Relaxed structures from a DFT study of these cases:
- an O vacancy with 2 N in place of 2 O beside it near the interface of amorphous Al2O3 on amorphous InGaZnO4
- an O vacancy near the interface of amorphous Al2O3 on amorphous InGaZnO4

They can include metastable forms and reference structures, such as a clean host or a free molecule. Learned potentials proposed many of the starting structures, and made any amorphous part.

A periodic cell (Al52Ga20In20N2O155Zn20, charge +4, net moment 2 μB), relaxed in r2SCAN:
269
Lattice="11 0 0 0 11 0 0 0 25.6374" pbc="T T T"
Ga 8.362 3.737 0.103
O 7.455 9.369 0.147
In 2.482 3.683 0.155
O 0.417 9.894 0.238
Zn 3.496 0.428 0.633
O 5.633 7.011 0.643
Zn 6.942 0.212 0.801
In 9.36 9.103 0.876
O 9.108 5.298 0.97
Ga 5.65 5.104 1.069
In 3.569 7.446 1.053
O 5.652 3.11 1.203
In -0.001 6.214 1.22
O 3.72 5.21 1.261
Zn 10.883 3.049 1.441
O 9.006 2.675 1.488
O 0.312 1.101 1.582
O 2.959 2.089 1.607
O 3.286 9.814 1.674
O 1.56 7.486 1.92
Zn 1.393 9.512 1.941
O 8.619 10.669 2.079
O 9.594 7.625 2.406
O 0.956 4.549 2.458
O 5.741 0.447 2.641
Ga 10.193 0.417 2.823
Ga 5.261 2.314 2.792
O 6.477 5.447 2.767
Zn 8.398 5.913 2.757
Zn 2.964 4.688 2.934
O 4.106 7.664 3.042
Ga 2.361 1.846 3.34
Zn 8.383 2.818 3.259
O 0.166 9.906 3.427
In 4.344 9.795 3.52
O 3.797 3.072 3.814
O 9.388 4.381 3.87
Zn 2.244 7.364 3.908
In 7.413 10.802 3.931
O 6.623 2.757 3.97
Ga 0.206 4.13 4.103
In 5.318 6.453 4.114
Ga 9.961 8.221 4.149
O 9.198 1.159 4.158
O 0.839 2.402 4.204
O 2.944 0.366 4.298
O 6.17 9.163 4.429
O 3.274 5.613 4.654
O 8.546 6.788 4.804
O 0.509 7.514 4.806
Zn 1.476 10.047 4.938
O 3.038 8.851 5.067
O 8.924 9.504 5.112
Ga 6.566 2.551 5.795
O 7.186 0.752 5.874
In 3.479 3.893 5.895
O 0.283 4.788 5.862
In 8.989 4.866 5.886
In 7.418 8.148 5.918
O 5.568 6.887 6.145
In 9.522 0.378 6.188
Zn 3.471 0.873 6.215
O 4.851 2.291 6.393
Zn 0.855 6.577 6.444
Zn 0.552 2.617 6.505
O 0.502 10.565 6.511
O 2.32 2.396 6.727
O 9.743 2.487 6.652
N 7.326 3.982 6.801
In 4.014 8.309 6.819
O 4.435 10.435 7.129
Zn 5.977 5.293 7.402
O 1.888 7.825 7.531
N 9.114 6.413 7.609
In 6.544 10.931 7.726
O 4.242 4.481 7.759
O 7.059 8.881 7.778
O 10.286 6.747 7.856
Ga 0.901 9.44 7.912
O 8.626 0.4 8.111
In 8.326 2.569 8.316
Ga 4.582 2.746 8.464
O 6.288 1.942 8.65
O 4.343 8.389 8.899
O 10.383 9.257 8.911
Ga 4.019 10.358 9.04
O 3.629 1.265 9.116
O 2.147 10.005 9.192
O 6.292 6.054 9.264
O 9.233 4.057 9.435
Zn 8.24 5.639 9.42
O 0.045 1.501 9.46
Zn 2.466 7.737 9.527
In 6.451 8.282 9.714
Zn 1.826 0.877 9.782
O 5.801 10.431 9.772
In 9.648 0.014 9.958
In 0.111 3.499 10.049
O 1.922 4.301 10.217
O 4.673 3.539 10.307
Ga 10.224 8.056 10.338
O 8.488 7.274 10.411
Zn 6.241 1.291 10.527
O 8.216 1.476 10.525
Ga 5.01 5.341 10.454
O 0.816 7.178 10.545
O 3.562 6.553 10.675
Ga 3.072 3.157 11.247
O 9.889 9.528 11.459
O 2.115 1.625 11.571
In 1.803 5.831 11.872
O 6.041 8.595 11.95
O 3.49 9.376 11.856
Ga 4.416 7.627 12.012
In 8.928 2.564 12.086
O 10.748 3.578 12.088
O 5.667 6.02 12.089
O 5.314 1.299 12.195
Zn 7.768 6.35 12.186
Zn 5.059 10.407 12.409
O 8.12 4.503 12.458
O 3.07 4.321 12.639
O 10.18 1.012 12.933
Ga 1.024 1.315 13.04
Ga 9.888 9.065 13.231
O 8.41 7.823 13.335
Ga 2.313 9.13 13.277
O 3.24 7.234 13.378
Zn 4.567 5.007 13.52
O 0.605 8.275 13.467
O 0.578 5.608 13.591
Ga 5.941 2.034 13.727
Al 10.98 3.993 13.812
Ga 6.793 8.516 13.84
O 7.819 2.153 13.879
O 1.645 10.801 13.854
O 5.945 3.82 14.087
O 6.286 10.259 14.071
Al 7.771 4.102 14.156
O 1.033 2.667 14.279
Al 0.641 6.963 14.687
O 9.507 3.879 14.83
O 9.555 9.915 14.786
In 9.374 0.999 14.947
O 3.182 9.209 15.005
O 7.488 5.629 15.071
O 5.771 7.657 15.213
Al 3.687 7.51 15.317
O 5.314 1.459 15.384
O 4.202 5.732 15.375
Al 2.043 10.443 15.61
O 2.029 6.753 15.69
O 10.269 7.211 15.721
Al 6.19 10.952 15.697
O 3.107 3.431 15.824
Al 5.875 5.74 15.919
Al 1.44 2.558 16.065
Al 2.513 5.066 16.12
Al 8.683 6.501 16.094
O 7.819 0.298 16.268
O 2.276 1.021 16.257
Al 9.915 8.947 16.279
O 0.611 9.626 16.338
Al 4.628 2.796 16.414
O 0.729 4.286 16.37
O 8.222 8.235 16.39
O 10.594 1.903 16.455
Al 9.901 3.618 16.684
O 5.787 4.122 16.812
O 5.566 9.764 16.817
Al 6.566 8.254 16.961
O 8.111 2.781 17.208
O 8.932 5.133 17.216
O 3.977 7.694 17.28
O 6.654 6.436 17.416
Al 7.331 4.273 17.652
O 2.808 10.19 17.662
Al 7.907 1.152 17.802
O 4.322 1.939 17.906
O 2.622 5.241 17.878
Al 4.246 9.317 17.876
Al 1.091 9.581 18.042
Al 2.67 1.062 18.108
O 1.571 2.543 18.077
Al 2.793 6.896 18.351
O 10.17 9.061 18.376
O 10.302 3.481 18.544
Al 1.171 4.311 18.502
O 1.405 7.947 18.575
O 6.504 0.532 18.688
O 9.35 0.782 18.733
Al 10.918 1.781 18.652
O 6.804 8.53 18.742
O 0.896 0.176 18.803
O 0.124 5.716 18.902
Al 7.237 6.806 19.162
Al 10.721 7.405 19.24
Al 9.477 5.013 19.282
Al 5.111 1.497 19.44
O 7.495 4.701 19.358
O 8.969 6.818 19.368
Al 9.488 10.245 19.578
O 4.602 9.331 19.659
Al 6.421 9.97 19.813
O 3.392 0.859 19.866
O 3.515 6.763 19.955
O 1.902 4.241 20.269
O 0.458 1.884 20.449
O 5.967 2.791 20.421
O 6 6.393 20.375
O 8.04 10.14 20.534
Al 1 0.172 20.67
Al 6.157 4.62 20.746
Al 4.88 7.753 20.775
O 2.115 9.744 20.803
O 5.606 0.32 20.921
Al 3.79 10.451 20.947
Al 2.986 5.44 20.995
O 0.14 7.437 20.967
O 10.49 10.278 20.986
O 9.728 4.689 21.06
Al 1.351 3 21.409
O 6.222 8.752 21.518
O 4.416 4.552 21.604
Al 6.54 1.651 21.724
Al 1.718 8.136 21.663
Al 0.155 5.741 21.796
O 3.633 8.235 22.034
O 1.92 6.293 22.11
Al 7.657 9.502 22.133
O 8.228 2.114 22.217
Al 8.762 3.871 22.308
O 7.167 4.717 22.293
O 2.754 2.385 22.385
O 0.99 0.432 22.501
O 0.625 4.021 22.607
Al 4.196 3.283 22.815
Al 10.632 10.196 22.762
O 3.892 10.876 22.777
O 9.13 8.968 22.976
O 5.626 2.267 23.115
O 0.825 8.879 23.143
Al 2.482 0.83 23.228
O 7.092 10.947 23.153
O 10.232 5.978 23.314
Al 6.59 5.641 23.701
O 5.055 6.397 23.66
Al 4.059 7.801 23.656
Al 8.395 1.194 23.778
Al 9.363 7.382 23.795
Al 5.355 10.706 23.788
O 9.264 3.692 24.064
O 9.955 0.388 24.159
Al 10.975 4.312 24.19
O 7.647 7.027 24.196
O 5.243 9.009 24.314
O 4.099 3.407 24.587
O 2.698 7.937 24.85
Al 1.014 8.524 24.817
O 2.134 0.667 24.908
Al 5.707 2.527 25.039
O 7.481 1.867 25.145
O 6.667 4.485 25.111
O 0.51 2.73 25.207
Al 6.492 8.052 25.159
O 5.204 0.695 25.29
O 1.044 5.193 25.339
O 10.405 7.704 25.252
Al 0.411 0.819 25.388

A periodic cell (Al52Ga20In20N2O155Zn20, charge +5, net moment 1 μB), relaxed in r2SCAN:
269
Lattice="11 0 0 0 11 0 0 0 25.6374" pbc="T T T"
Ga 8.386 3.736 0.075
In 2.492 3.683 0.16
O 7.466 9.351 0.159
O 0.394 9.91 0.275
Zn 3.5 0.416 0.639
O 5.66 7.013 0.659
Zn 6.947 0.184 0.805
O 9.178 5.295 0.909
In 9.356 9.059 0.927
In 3.588 7.445 1.031
Ga 5.667 5.107 1.086
O 5.686 3.114 1.225
In 0.054 6.212 1.179
O 3.739 5.211 1.281
Zn 10.88 3.074 1.387
O 9.008 2.696 1.48
O 0.323 1.141 1.584
O 2.999 2.077 1.622
O 3.302 9.797 1.675
O 1.572 7.491 1.909
Zn 1.407 9.524 1.948
O 8.632 10.67 2.075
O 0.986 4.547 2.43
O 9.565 7.569 2.484
Zn 8.428 5.856 2.648
O 5.747 0.429 2.655
Ga 10.211 0.421 2.813
Ga 5.26 2.3 2.796
O 6.52 5.47 2.791
Zn 2.993 4.689 2.956
O 4.114 7.647 3.032
Zn 8.379 2.818 3.245
Ga 2.374 1.831 3.349
O 0.18 9.921 3.418
In 4.36 9.787 3.521
O 3.807 3.067 3.832
O 9.398 4.405 3.84
Zn 2.28 7.379 3.875
In 7.433 10.782 3.919
O 6.628 2.748 3.971
O 9.212 1.174 4.145
Ga 0.222 4.127 4.062
In 5.334 6.471 4.133
O 0.865 2.411 4.226
Ga 9.963 8.162 4.228
O 2.952 0.348 4.309
O 6.199 9.106 4.394
O 3.283 5.612 4.69
O 0.59 7.603 4.835
Zn 1.482 9.99 4.937
O 8.739 6.801 5.135
O 3.092 8.841 5.083
O 8.926 9.514 5.092
Ga 6.577 2.517 5.791
O 0.327 4.795 5.821
O 7.197 0.717 5.867
In 3.521 3.871 5.914
In 9.034 4.773 5.887
In 7.41 8.176 5.932
In 9.544 0.383 6.155
Zn 3.498 0.833 6.223
O 5.613 6.861 6.177
O 4.872 2.253 6.405
Zn 1.021 6.515 6.352
Zn 0.599 2.585 6.465
O 0.51 10.541 6.512
O 9.782 2.505 6.636
O 2.359 2.372 6.757
N 7.351 3.941 6.797
In 4.039 8.27 6.838
O 4.483 10.393 7.142
Zn 6.06 5.259 7.486
O 1.898 7.77 7.527
In 6.573 10.904 7.739
O 4.297 4.456 7.776
O 7.144 8.855 7.824
Ga 0.896 9.388 7.894
N 9.411 5.917 8.001
O 8.649 0.405 8.077
O 10.43 6.447 8.164
In 8.345 2.576 8.303
Ga 4.595 2.71 8.473
O 6.309 1.923 8.66
O 4.397 8.338 8.916
O 10.368 9.158 8.877
O 3.664 1.205 9.117
Ga 4.069 10.303 9.056
O 2.173 9.938 9.159
O 9.327 4.131 9.337
O 0.062 1.438 9.42
O 6.347 5.929 9.384
Zn 2.463 7.76 9.547
Zn 1.853 0.823 9.724
In 6.527 8.199 9.731
O 5.855 10.389 9.795
In 9.645 10.972 9.891
In 0.128 3.391 10.107
O 1.908 4.271 10.199
O 4.646 3.507 10.327
Zn 8.101 5.284 10.25
Ga 10.182 8.021 10.373
Zn 6.278 1.275 10.525
O 8.268 1.534 10.47
Ga 4.948 5.315 10.47
O 0.801 7.192 10.548
O 8.468 7.219 10.488
O 3.526 6.538 10.681
Ga 3.05 3.128 11.251
O 9.83 9.539 11.423
O 2.061 1.604 11.513
In 1.749 5.8 11.824
O 3.475 9.369 11.813
Ga 4.39 7.623 12.012
O 6.031 8.577 12
In 8.985 2.478 12.123
O 10.738 3.554 12.143
O 5.596 6.019 12.127
O 5.283 1.29 12.152
O 8.055 4.557 12.236
Zn 7.59 6.496 12.417
Zn 5.037 10.404 12.355
O 2.996 4.293 12.646
O 10.159 0.897 12.938
Ga 1.001 1.256 12.994
Ga 9.882 9.195 13.226
Ga 2.313 9.125 13.259
O 3.202 7.262 13.373
O 8.389 7.943 13.413
O 0.567 8.338 13.426
Zn 4.477 4.994 13.534
O 0.5 5.652 13.505
Ga 5.886 2.019 13.695
O 7.769 2.147 13.8
O 1.66 10.789 13.84
Ga 6.752 8.617 13.89
O 5.922 3.824 13.968
Al 0.05 4.014 13.955
Al 7.72 4.119 14.011
O 6.224 10.341 14.084
O 1.031 2.568 14.232
Al 0.599 7.001 14.608
O 9.413 3.829 14.717
O 9.545 9.976 14.82
O 7.449 5.685 14.908
In 9.33 1.043 14.964
O 3.181 9.224 15.005
O 5.745 7.686 15.224
Al 3.638 7.521 15.307
O 5.266 1.509 15.375
O 4.161 5.75 15.363
O 1.974 6.78 15.63
Al 2.028 10.441 15.604
Al 6.129 0.002 15.723
O 10.246 7.25 15.668
O 3.07 3.467 15.822
O 0.63 4.308 15.936
Al 5.853 5.78 15.854
Al 1.432 2.555 16.01
Al 8.649 6.551 15.973
Al 2.391 5.084 16.06
O 7.764 0.363 16.265
O 2.263 1.021 16.256
Al 9.905 8.965 16.277
O 0.602 9.624 16.344
Al 4.595 2.838 16.413
O 8.201 8.268 16.368
O 10.571 1.948 16.463
Al 9.863 3.672 16.6
O 5.794 4.146 16.728
O 5.54 9.777 16.828
Al 6.554 8.272 16.956
O 8.912 5.176 17.064
O 8.121 2.828 17.215
O 3.916 7.686 17.268
O 6.654 6.433 17.364
Al 7.331 4.337 17.587
O 2.778 10.188 17.679
Al 7.87 1.204 17.806
O 2.364 5.274 17.826
O 4.295 1.982 17.909
Al 4.212 9.307 17.868
O 1.545 2.61 18.001
Al 2.642 1.081 18.095
Al 1.06 9.588 18.054
Al 2.745 6.887 18.345
O 10.152 9.105 18.401
O 10.356 3.619 18.465
Al 10.893 1.829 18.563
O 1.332 7.912 18.571
O 6.476 0.557 18.682
O 9.327 0.851 18.724
O 6.794 8.515 18.736
O 0.877 0.227 18.76
Al 1.214 4.263 18.767
Al 7.245 6.789 19.123
O 7.498 4.723 19.31
O 9.004 6.774 19.26
Al 10.699 7.442 19.322
Al 5.084 1.521 19.444
Al 9.45 4.98 19.381
O 0.222 5.656 19.499
O 4.585 9.333 19.645
Al 9.474 10.314 19.578
Al 6.401 9.972 19.806
O 3.357 0.88 19.863
O 3.569 6.708 19.889
O 2.163 4.087 20.294
O 0.477 1.976 20.37
O 5.953 2.809 20.434
O 6.037 6.399 20.376
O 8.022 10.155 20.515
Al 0.997 0.246 20.63
Al 4.884 7.752 20.749
Al 6.154 4.632 20.768
O 2.081 9.775 20.773
O 5.578 0.33 20.909
Al 3.769 10.456 20.935
Al 3.029 5.449 21.01
O 0.007 7.641 21.041
O 10.466 10.409 20.983
O 9.58 4.654 21.119
Al 1.415 2.96 21.451
O 6.214 8.765 21.496
Al 0.097 5.783 21.632
Al 6.518 1.645 21.728
O 4.455 4.604 21.68
Al 1.659 8.195 21.665
O 1.852 6.346 21.949
O 3.616 8.223 22
Al 7.657 9.502 22.119
O 8.204 2.086 22.236
O 7.119 4.694 22.332
Al 8.693 3.829 22.362
O 1.003 0.535 22.453
O 2.794 2.397 22.461
O 0.637 4.071 22.514
Al 10.636 10.263 22.747
O 3.883 10.855 22.772
Al 4.23 3.306 22.858
O 9.139 9.005 22.963
O 5.62 2.236 23.136
Al 2.493 0.824 23.241
O 0.854 8.985 23.164
O 7.082 10.93 23.151
O 10.287 6.029 23.255
Al 4.058 7.849 23.641
Al 6.585 5.66 23.721
O 5.067 6.453 23.699
Al 8.38 1.151 23.782
Al 9.387 7.408 23.764
Al 5.351 10.725 23.789
O 9.973 0.41 24.148
O 9.297 3.732 24.058
Al 0.004 4.402 24.1
O 7.666 7.041 24.175
O 5.245 9.033 24.32
O 4.144 3.438 24.626
O 2.695 7.963 24.84
Al 1.015 8.577 24.829
O 2.131 0.621 24.913
O 7.495 1.866 25.141
Al 5.723 2.523 25.067
O 6.691 4.503 25.129
Al 6.493 8.05 25.144
O 0.55 2.745 25.176
O 10.416 7.718 25.248
O 5.213 0.696 25.307
O 1.092 5.214 25.287
Al 0.415 0.834 25.396

A periodic cell (Al52Ga20In20N2O155Zn20, charge +5, net moment 1 μB), relaxed in r2SCAN:
269
Lattice="11 0 0 0 11 0 0 0 25.6374" pbc="T T T"
Ga 8.364 3.712 0.067
In 2.49 3.673 0.173
O 7.463 9.35 0.168
O 0.404 9.909 0.257
Zn 3.5 0.414 0.627
O 5.641 7.007 0.648
Zn 6.951 0.195 0.79
O 9.175 5.274 0.894
In 9.354 9.061 0.94
In 3.576 7.443 1.038
Ga 5.657 5.103 1.075
O 5.672 3.112 1.212
In 0.047 6.208 1.194
O 3.73 5.206 1.282
Zn 10.863 3.061 1.418
O 8.99 2.685 1.484
O 0.316 1.129 1.585
O 2.994 2.07 1.624
O 3.301 9.799 1.669
O 1.565 7.491 1.916
Zn 1.405 9.527 1.942
O 8.631 10.67 2.077
O 0.978 4.542 2.443
O 9.557 7.554 2.487
O 5.745 0.431 2.649
Zn 8.422 5.836 2.633
Ga 10.21 0.416 2.822
Ga 5.256 2.3 2.789
O 6.512 5.467 2.779
Zn 2.986 4.688 2.96
O 4.112 7.646 3.034
Zn 8.373 2.814 3.253
Ga 2.372 1.828 3.353
O 0.179 9.913 3.415
In 4.356 9.787 3.518
O 3.802 3.065 3.831
O 9.394 4.402 3.842
Zn 2.276 7.378 3.881
In 7.427 10.783 3.917
O 6.619 2.749 3.971
O 9.207 1.171 4.149
Ga 0.218 4.12 4.076
In 5.332 6.466 4.131
O 0.856 2.4 4.224
Ga 9.954 8.149 4.234
O 2.951 0.345 4.31
O 6.194 9.107 4.393
O 3.281 5.611 4.691
O 0.584 7.596 4.839
Zn 1.478 9.988 4.937
O 8.735 6.8 5.145
O 3.087 8.84 5.084
O 8.922 9.511 5.089
Ga 6.574 2.516 5.792
O 0.321 4.793 5.831
O 7.195 0.715 5.868
In 3.52 3.869 5.914
In 9.03 4.774 5.891
In 7.403 8.178 5.933
In 9.539 0.378 6.159
Zn 3.496 0.831 6.226
O 5.611 6.86 6.175
O 4.869 2.252 6.407
Zn 1.015 6.514 6.361
Zn 0.594 2.576 6.481
O 0.507 10.54 6.512
O 9.778 2.502 6.637
O 2.356 2.37 6.753
N 7.349 3.939 6.798
In 4.037 8.27 6.839
O 4.481 10.393 7.142
Zn 6.059 5.259 7.488
O 1.896 7.771 7.53
In 6.571 10.904 7.742
O 4.296 4.456 7.775
O 7.142 8.855 7.826
Ga 0.897 9.391 7.897
N 9.406 5.917 8.005
O 8.649 0.403 8.082
O 10.424 6.452 8.166
In 8.346 2.576 8.307
Ga 4.596 2.712 8.476
O 6.31 1.924 8.661
O 4.396 8.34 8.916
O 10.368 9.161 8.879
O 3.663 1.208 9.117
Ga 4.068 10.304 9.058
O 2.171 9.943 9.162
O 9.328 4.132 9.341
O 0.063 1.447 9.42
O 6.35 5.931 9.384
Zn 2.464 7.757 9.549
Zn 1.853 0.827 9.729
In 6.528 8.202 9.735
O 5.854 10.391 9.794
In 9.65 10.976 9.898
In 0.132 3.4 10.114
O 1.907 4.287 10.208
O 4.648 3.512 10.326
Zn 8.104 5.288 10.254
Ga 10.186 8.023 10.374
Zn 6.279 1.274 10.526
O 8.269 1.536 10.473
Ga 4.952 5.319 10.473
O 8.472 7.222 10.487
O 0.806 7.196 10.557
O 3.532 6.543 10.684
Ga 3.051 3.14 11.251
O 9.844 9.54 11.428
O 2.056 1.62 11.512
In 1.76 5.816 11.846
O 3.48 9.374 11.816
Ga 4.396 7.628 12.016
O 6.037 8.581 11.997
In 8.984 2.485 12.124
O 10.729 3.577 12.146
O 5.604 6.023 12.128
O 5.294 1.297 12.158
O 8.06 4.564 12.248
Zn 7.595 6.497 12.418
Zn 5.039 10.409 12.367
O 3.01 4.301 12.647
O 10.167 0.911 12.934
Ga 1.008 1.268 13.002
Ga 9.89 9.181 13.229
Ga 2.315 9.126 13.261
O 3.202 7.262 13.371
O 8.394 7.941 13.406
O 0.574 8.331 13.444
Zn 4.493 4.995 13.535
O 0.523 5.653 13.537
Ga 5.902 2.03 13.697
O 7.785 2.159 13.811
O 1.67 10.797 13.835
Ga 6.764 8.62 13.892
O 5.938 3.833 13.98
Al 0.042 4.021 13.95
Al 7.736 4.129 14.03
O 6.235 10.344 14.078
O 1.033 2.59 14.233
Al 0.608 7.002 14.642
O 9.426 3.854 14.744
O 9.549 9.968 14.817
O 7.468 5.685 14.941
In 9.341 1.033 14.962
O 3.192 9.229 14.998
O 5.752 7.691 15.22
Al 3.654 7.529 15.314
O 5.279 1.514 15.372
O 4.177 5.757 15.357
Al 2.044 10.452 15.599
Al 6.138 0.006 15.718
O 1.992 6.785 15.653
O 10.249 7.244 15.695
O 3.083 3.462 15.797
Al 5.864 5.784 15.866
Al 1.433 2.563 16.012
O 0.652 4.307 16.01
Al 8.653 6.546 16.027
Al 2.434 5.086 16.063
O 2.268 1.034 16.248
O 7.773 0.354 16.262
Al 9.912 8.969 16.285
O 0.614 9.634 16.33
O 10.575 1.937 16.446
Al 4.602 2.842 16.406
O 8.205 8.275 16.375
Al 9.861 3.65 16.628
O 5.792 4.155 16.741
O 5.543 9.786 16.82
Al 6.554 8.282 16.954
O 8.916 5.166 17.127
O 8.106 2.817 17.209
O 3.942 7.695 17.273
O 6.667 6.445 17.369
Al 7.322 4.32 17.611
O 2.798 10.209 17.66
Al 7.88 1.191 17.803
O 2.494 5.252 17.825
O 4.303 1.989 17.902
Al 4.223 9.317 17.872
O 1.548 2.608 18.011
Al 1.083 9.605 18.036
Al 2.652 1.092 18.09
Al 2.754 6.894 18.337
O 10.16 9.095 18.37
O 10.318 3.544 18.487
Al 10.897 1.814 18.596
O 1.381 7.964 18.577
O 6.48 0.556 18.68
O 9.334 0.82 18.718
Al 1.188 4.304 18.65
O 6.777 8.532 18.733
O 0.89 0.221 18.77
O 0.146 5.721 19.019
Al 7.23 6.812 19.139
O 7.495 4.73 19.325
Al 9.467 5.032 19.291
O 8.967 6.83 19.323
Al 10.709 7.434 19.256
Al 5.092 1.525 19.433
Al 9.474 10.283 19.567
O 4.582 9.344 19.652
Al 6.401 9.982 19.807
O 3.37 0.889 19.854
O 3.517 6.741 19.922
O 1.983 4.201 20.296
O 0.462 1.937 20.402
O 5.959 2.814 20.415
O 5.999 6.404 20.361
O 8.025 10.152 20.516
Al 0.993 0.216 20.643
Al 6.153 4.638 20.747
Al 4.869 7.764 20.754
O 2.097 9.772 20.789
O 5.586 0.34 20.909
Al 3.776 10.475 20.933
Al 3 5.459 21.018
O 0.091 7.499 20.989
O 10.479 10.334 20.972
O 9.699 4.706 21.062
Al 1.36 2.989 21.438
O 6.209 8.768 21.501
O 4.428 4.579 21.635
Al 6.528 1.664 21.714
Al 1.693 8.169 21.66
Al 0.123 5.776 21.787
O 3.617 8.227 22.016
O 1.886 6.319 22.07
Al 7.653 9.506 22.119
O 8.218 2.115 22.2
Al 8.75 3.868 22.304
O 7.161 4.725 22.292
O 2.763 2.399 22.414
O 0.988 0.489 22.471
O 0.616 4.046 22.586
Al 10.628 10.232 22.748
Al 4.204 3.299 22.834
O 3.884 10.875 22.77
O 9.13 8.984 22.963
O 5.624 2.268 23.116
O 0.829 8.929 23.148
O 7.089 10.948 23.143
Al 2.48 0.833 23.23
O 10.235 6 23.323
Al 4.055 7.822 23.646
Al 6.588 5.652 23.701
O 5.057 6.42 23.673
Al 8.393 1.192 23.759
Al 9.361 7.405 23.8
Al 5.354 10.716 23.778
O 9.275 3.686 24.041
O 9.961 0.405 24.142
Al 10.983 4.329 24.178
O 7.647 7.037 24.192
O 5.244 9.021 24.312
O 4.113 3.415 24.606
O 2.692 7.955 24.843
Al 1.01 8.561 24.822
O 2.128 0.654 24.908
Al 5.711 2.526 25.044
O 7.487 1.87 25.131
O 6.675 4.493 25.111
O 0.518 2.738 25.199
Al 6.487 8.053 25.155
O 5.212 0.695 25.29
O 1.082 5.196 25.314
O 10.406 7.719 25.267
Al 0.406 0.824 25.393
